Simulation summary

Calculations on Ca<sub>8</sub>As<sub>4</sub>BrClI<sub>2</sub> (No. 10) with PET-OMat-S (machine-learned potential) yield a Voigt–Reuss–Hill shear modulus of 17.63 GPa, a Hill-averaged Young's modulus of 44.30 GPa, a frequency of the highest optical mode at Γ in the computed cell of 231.6 1/cm, a formation energy referenced to the R-3m phases of Ca<sub>4</sub>As<sub>2</sub>BrI and Ca<sub>4</sub>As<sub>2</sub>ClI of 1.060 meV atom⁻¹, a Poisson's ratio ν<sub>H</sub> in the Hill approximation of 0.256 and a polycrystalline longitudinal elastic wave velocity v<sub>l</sub> of 3.950 km s⁻¹.